Calculated properties

## InNb3S6 in P63/mcm, hexagonal
r2SCAN meta-GGA results
mean net atomic charge of In from Bader analysis: 1.33 e
mean net atomic charge of Nb from Bader analysis: 1.56 e
mean net atomic charge of S from Bader analysis: -1.00 e

## Ca3Pt6SiB2 in R-3m
r2SCAN meta-GGA results
mean net atomic charge of Ca from Bader analysis: 1.40 e
mean net atomic charge of Pt from Bader analysis: -0.84 e
mean net atomic charge of Si from Bader analysis: 0.18 e
mean net atomic charge of B from Bader analysis: 0.31 e

## Rb2Li2PuO4 in C2/m, monoclinic
r2SCAN+U results
mean net atomic charge of Rb from Bader analysis: 0.82 e
mean net atomic charge of Li from Bader analysis: 0.87 e
mean net atomic charge of Pu from Bader analysis: 2.32 e
mean net atomic charge of O from Bader analysis: -1.42 e

## Pd5Pt2Ag2 in P-1, triclinic
r2SCAN meta-GGA results
mean net atomic charge of Pd from Bader analysis: 0.00 e
mean net atomic charge of Pt from Bader analysis: -0.19 e
mean net atomic charge of Ag from Bader analysis: 0.18 e

## Cr2F5 (dichromium pentafluoride) in C2/c, monoclinic
r2SCAN+U results
mean net atomic charge of Cr from Bader analysis: 1.86 e
mean net atomic charge of F from Bader analysis: -0.74 e

## BaSn3 in P63/mmc
r2SCAN meta-GGA results
mean net atomic charge of Ba from Bader analysis: 1.24 e
mean net atomic charge of Sn from Bader analysis: -0.41 e

## RbAg4Cu3F12 in Im-3, cubic
r2SCAN+U results
mean net atomic charge of Rb from Bader analysis: 0.91 e
mean net atomic charge of Ag from Bader analysis: 0.93 e
mean net atomic charge of Cu from Bader analysis: 1.37 e
mean net atomic charge of F from Bader analysis: -0.73 e

## C19H10AuClF4NPS in P-1, triclinic
r2SCAN+rVV10 results
mean net atomic charge of Cl from Bader analysis: -0.55 e
mean net atomic charge of F from Bader analysis: -0.67 e

## Y6GeTe2S3 in C2/m, monoclinic
r2SCAN meta-GGA results
mean net atomic charge of Y from Bader analysis: 1.70 e
mean net atomic charge of Ge from Bader analysis: -2.18 e
mean net atomic charge of Te from Bader analysis: -1.46 e
mean net atomic charge of S from Bader analysis: -1.70 e

## Sr2PdAuP2 in P-6m2
r2SCAN meta-GGA results
mean net atomic charge of Sr from Bader analysis: 1.45 e
mean net atomic charge of Pd from Bader analysis: -0.56 e
mean net atomic charge of Au from Bader analysis: -0.62 e
mean net atomic charge of P from Bader analysis: -0.87 e

## Ag2ZnIn in P4mm, tetragonal
r2SCAN meta-GGA results
mean net atomic charge of Ag from Bader analysis: -0.22 e
mean net atomic charge of Zn from Bader analysis: 0.16 e
mean net atomic charge of In from Bader analysis: 0.27 e

## PtAuBi6 in R-3, rhombohedral
r2SCAN+rVV10 results
mean net atomic charge of Pt from Bader analysis: -0.94 e
mean net atomic charge of Au from Bader analysis: -0.69 e
mean net atomic charge of Bi from Bader analysis: 0.27 e

## Ca2Au2In in P4/mbm
r2SCAN meta-GGA results
mean net atomic charge of Ca from Bader analysis: 1.41 e
mean net atomic charge of Au from Bader analysis: -1.27 e
mean net atomic charge of In from Bader analysis: -0.27 e

## Ni(NH3)4(SCN)2 in C2/m, monoclinic
r2SCAN+rVV10 results
mean net atomic charge of Ni from Bader analysis: 1.28 e
mean net atomic charge of C from Bader analysis: 0.53 e
mean net atomic charge of N from Bader analysis: -1.22 e
mean net atomic charge of H from Bader analysis: 0.40 e
mean net atomic charge of S from Bader analysis: 0.08 e

## TaCoIrZn in F-43m, cubic
r2SCAN meta-GGA results
mean net atomic charge of Ta from Bader analysis: 1.45 e
mean net atomic charge of Co from Bader analysis: -0.16 e
mean net atomic charge of Ir from Bader analysis: -1.61 e
mean net atomic charge of Zn from Bader analysis: 0.32 e

## N-melilite (Y2Si3O3N4)
r2SCAN meta-GGA results
mean net atomic charge of Y from Bader analysis: 2.23 e
mean net atomic charge of Si from Bader analysis: 3.22 e
mean net atomic charge of O from Bader analysis: -1.64 e
mean net atomic charge of N from Bader analysis: -2.30 e

## RbIO2Cl2 in Cmcm, orthorhombic
r2SCAN+rVV10 results
mean net atomic charge of Rb from Bader analysis: 0.89 e
mean net atomic charge of I from Bader analysis: 2.43 e
mean net atomic charge of Cl from Bader analysis: -0.57 e
mean net atomic charge of O from Bader analysis: -1.08 e

## CaPb3S4 in Cmmm, orthorhombic
r2SCAN+rVV10 results
mean net atomic charge of Ca from Bader analysis: 1.52 e
mean net atomic charge of Pb from Bader analysis: 1.06 e
mean net atomic charge of S from Bader analysis: -1.17 e

## SrGaSbO5 in C2/c, monoclinic
r2SCAN meta-GGA results
mean net atomic charge of Sr from Bader analysis: 1.66 e
mean net atomic charge of Ga from Bader analysis: 1.94 e
mean net atomic charge of Sb from Bader analysis: 3.13 e
mean net atomic charge of O from Bader analysis: -1.35 e

## LiGeNbO5 in Pnma, orthorhombic
r2SCAN meta-GGA results
mean net atomic charge of Li from Bader analysis: 0.91 e
mean net atomic charge of Ge from Bader analysis: 2.52 e
mean net atomic charge of Nb from Bader analysis: 2.89 e
mean net atomic charge of O from Bader analysis: -1.27 e

## Ag2PbIrCl8 in P2/m, monoclinic
r2SCAN+rVV10 results
mean net atomic charge of Ag from Bader analysis: 0.67 e
mean net atomic charge of Pb from Bader analysis: 1.35 e
mean net atomic charge of Ir from Bader analysis: 1.14 e
mean net atomic charge of Cl from Bader analysis: -0.48 e

## Mg4Ag3Ga4 in C2/m, monoclinic
r2SCAN meta-GGA results
mean net atomic charge of Mg from Bader analysis: 1.56 e
mean net atomic charge of Ag from Bader analysis: -1.14 e
mean net atomic charge of Ga from Bader analysis: -0.69 e

## Mg6InSn in P4/mmm
r2SCAN meta-GGA results
mean net atomic charge of Mg from Bader analysis: 1.17 e
mean net atomic charge of In from Bader analysis: -3.52 e
mean net atomic charge of Sn from Bader analysis: -3.50 e

## Ti10Ge6C in P-31m, trigonal
r2SCAN meta-GGA results
mean net atomic charge of Ti from Bader analysis: 1.22 e
mean net atomic charge of Ge from Bader analysis: -1.70 e
mean net atomic charge of C from Bader analysis: -2.03 e

## NiZn2Al in P63/mmc, hexagonal
r2SCAN meta-GGA results
mean net atomic charge of Ni from Bader analysis: -1.63 e
mean net atomic charge of Zn from Bader analysis: 0.03 e
mean net atomic charge of Al from Bader analysis: 1.57 e

## Ba2Au5Ge2 in P4/mmm, tetragonal
r2SCAN meta-GGA results
mean net atomic charge of Ba from Bader analysis: 1.43 e
mean net atomic charge of Au from Bader analysis: -0.72 e
mean net atomic charge of Ge from Bader analysis: 0.37 e

## LaRu2GeP in I4mm, tetragonal
r2SCAN meta-GGA results
mean net atomic charge of La from Bader analysis: 1.58 e
mean net atomic charge of Ru from Bader analysis: -0.41 e
mean net atomic charge of Ge from Bader analysis: -0.17 e
mean net atomic charge of P from Bader analysis: -0.59 e

## Pd6AuAl2 in Fmmm, orthorhombic
r2SCAN meta-GGA results
mean net atomic charge of Pd from Bader analysis: -0.56 e
mean net atomic charge of Au from Bader analysis: -0.49 e
mean net atomic charge of Al from Bader analysis: 1.94 e

## Ca2La2MgTi3O12 in P21/c, monoclinic
r2SCAN meta-GGA results
mean net atomic charge of Ca from Bader analysis: 1.61 e
mean net atomic charge of La from Bader analysis: 2.13 e
mean net atomic charge of Mg from Bader analysis: 1.74 e
mean net atomic charge of Ti from Bader analysis: 2.33 e
mean net atomic charge of O from Bader analysis: -1.35 e

## LaScS2 in R3m
r2SCAN meta-GGA results
mean net atomic charge of La from Bader analysis: 1.29 e
mean net atomic charge of Sc from Bader analysis: 1.70 e
mean net atomic charge of S from Bader analysis: -1.50 e

## Zr10Sn3Bi3 in P-62m, hexagonal
r2SCAN meta-GGA results
mean net atomic charge of Zr from Bader analysis: 1.01 e
mean net atomic charge of Sn from Bader analysis: -1.74 e
mean net atomic charge of Bi from Bader analysis: -1.61 e

## Lu3O2F5 in Pnma, orthorhombic
r2SCAN meta-GGA results
mean net atomic charge of Lu from Bader analysis: 2.30 e
mean net atomic charge of O from Bader analysis: -1.40 e
mean net atomic charge of F from Bader analysis: -0.82 e